With DD-r2SCANH, we obtain for Al$_{4}$GaN$_{5}$ (I4/m, No. 87) a calculated smallest direct gap of 5.908 eV.